{"compound": "V12ZnGe3", "space_group": "Pmmm", "method": "DFT (r2SCAN)", "formation enthalpy [eV atom⁻¹]": -0.28}
{"compound": "monoclinic CaTiVO5", "space_group": "C2/c, monoclinic", "method": "r²SCAN+U", "formation enthalpy [eV atom⁻¹]": -3.05}
{"compound": "orthorhombic Sc4NS3", "space_group": "Cmmm, orthorhombic", "method": "DFT (r2SCAN)", "formation enthalpy [eV atom⁻¹]": -2.07}
{"compound": "tetragonal Mg2Pt4CuSi3", "space_group": "P-4m2, tetragonal", "method": "DFT (r2SCAN)", "formation enthalpy [eV atom⁻¹]": -0.65}
{"compound": "orthorhombic CeMg2TiN4", "space_group": "Pmn21, orthorhombic", "method": "DFT (r2SCAN)", "formation enthalpy [eV atom⁻¹]": -1.38}
{"compound": "NaAlI4", "space_group": "Pnma", "method": "r²SCAN+rVV10", "formation enthalpy [eV atom⁻¹]": -1.01}
{"compound": "monoclinic RbVO(P2O7)", "space_group": "P21/c, monoclinic", "method": "DFT (r2SCAN)", "formation enthalpy [eV atom⁻¹]": -2.45}
{"compound": "rhombohedral AuSn2P", "space_group": "R-3m, rhombohedral", "method": "DFT (r2SCAN)", "formation enthalpy [eV atom⁻¹]": -0.06}
{"compound": "orthorhombic RuInSn2", "space_group": "Cmcm, orthorhombic", "method": "DFT (r2SCAN)", "formation enthalpy [eV atom⁻¹]": -0.10}
{"compound": "Mg2Ir2Ga", "space_group": "P4/mbm", "method": "DFT (r2SCAN)", "formation enthalpy [eV atom⁻¹]": -0.52}
{"compound": "tetragonal Y5Pd2In", "space_group": "I4/mcm, tetragonal", "method": "DFT (r2SCAN)", "formation enthalpy [eV atom⁻¹]": -0.65}
{"compound": "monoclinic Cs2Rb3SrBr6", "space_group": "C2/m, monoclinic", "method": "r²SCAN+rVV10", "formation enthalpy [eV atom⁻¹]": -1.91}
{"compound": "Fe4IrGa", "space_group": "P4/mmm", "method": "DFT (r2SCAN)", "formation enthalpy [eV atom⁻¹]": -0.11}
{"compound": "trigonal Hf3TiP4", "space_group": "P3m1, trigonal", "method": "DFT (r2SCAN)", "formation enthalpy [eV atom⁻¹]": -1.40}
{"compound": "tetragonal LiCe4S5", "space_group": "I4/m, tetragonal", "method": "DFT (r2SCAN)", "formation enthalpy [eV atom⁻¹]": -2.23}
{"compound": "CrIr5", "space_group": "Cmmm", "method": "DFT (r2SCAN)", "formation enthalpy [eV atom⁻¹]": -0.15}
{"compound": "tetragonal LaCr2C2", "space_group": "I4/mmm, tetragonal", "method": "DFT (r2SCAN)", "formation enthalpy [eV atom⁻¹]": -0.12}
{"compound": "NbAuZnAl", "space_group": "Pmmm", "method": "DFT (r2SCAN)", "formation enthalpy [eV atom⁻¹]": -0.32}
{"compound": "La3Ir2Pt2Ge4", "space_group": "Immm", "method": "DFT (r2SCAN)", "formation enthalpy [eV atom⁻¹]": -1.07}
{"compound": "monoclinic SbNS2Cl8", "space_group": "P21/c, monoclinic", "method": "r²SCAN+rVV10", "formation enthalpy [eV atom⁻¹]": -0.56}
{"compound": "monoclinic RaTe2", "space_group": "C2/c, monoclinic", "method": "r²SCAN+rVV10", "formation enthalpy [eV atom⁻¹]": -1.33}
{"compound": "rhombohedral AlSiPo", "space_group": "R-3m, rhombohedral", "method": "r²SCAN+rVV10", "formation enthalpy [eV atom⁻¹]": -0.12}
{"compound": "monoclinic Cs2AgHg2Br8", "space_group": "C2/m, monoclinic", "method": "r²SCAN+rVV10", "formation enthalpy [eV atom⁻¹]": -0.99}
{"compound": "orthorhombic CsK2LiH4", "space_group": "Cmcm, orthorhombic", "method": "DFT (r2SCAN)", "formation enthalpy [eV atom⁻¹]": -0.30}
{"compound": "Laves phase Mg2Cu3Si", "method": "DFT (r2SCAN)", "formation enthalpy [eV atom⁻¹]": -0.24}
{"compound": "tetragonal CsRuIrAs2", "space_group": "I-4m2, tetragonal", "method": "DFT (r2SCAN)", "formation enthalpy [eV atom⁻¹]": -0.58}
{"compound": "Ca2RuGaN", "space_group": "P4/mmm", "method": "DFT (r2SCAN)", "formation enthalpy [eV atom⁻¹]": -0.57}
{"compound": "ZrTi2Ga5", "space_group": "I4/mmm", "method": "DFT (r2SCAN)", "formation enthalpy [eV atom⁻¹]": -0.54}
{"compound": "tetragonal PbPaNS2", "space_group": "P4/nmm, tetragonal", "method": "r²SCAN+rVV10", "formation enthalpy [eV atom⁻¹]": -1.50}
{"compound": "tetragonal Li2SrNbF8", "space_group": "I-4, tetragonal", "method": "DFT (r2SCAN)", "formation enthalpy [eV atom⁻¹]": -3.51}
{"compound": "orthorhombic Nb12Ga3Sn", "space_group": "Pmmm, orthorhombic", "method": "DFT (r2SCAN)", "formation enthalpy [eV atom⁻¹]": -0.23}
{"compound": "tetragonal NiRh3", "space_group": "P4/mmm, tetragonal", "method": "DFT (r2SCAN)", "formation enthalpy [eV atom⁻¹]": 0.03}